Simulation summary

Formula	Symmetry	Functional	ρ [g/cc]	Energy relative to competing phases [meV atom⁻¹]	Cohesive energy per atom [eV atom⁻¹]
LiMgInF$_6$	P312, #149	DFT (r2SCAN)	4.05	73	4.38